Computed values

Compound & Symmetry & Functional & Result \\
\hline
NaZn$_2$O(BO$_3$) & P2$_1$/c, #14 & HSE06 hybrid DFT & computed band gap 4.11 eV \\
Sn5O2(PO4)2 & P-1 & r2SCAN meta-GGA & E$_f$ -1.85 eV atom⁻¹ \\